DFT results

With LAK on r2SCAN geometries, we obtain for an In atom (bonded to 6 O; to 5 O without the defect; 2.73 Å from the defect) at interstitial H (charge -1; as a hydroxyl; nearest metals Ga at 2.6 Å, In at 2.7 Å, In at 2.7 Å, In at 2.9 Å and Zn at 3.0 Å) in low-density amorphous InGaZnO<sub>4</sub> (5.24 g/cm³) (remark: such values missed their lab check, which had only other elements; a learned potential made the glass; metals trap two of the electrons, and in HSE06 such forms are almost never as stable as charge +1; includes a lasting rearrangement of the glass; the sign means little, as η is near 1) a quadrupole coupling C_Q of ¹¹⁵In of 166 MHz.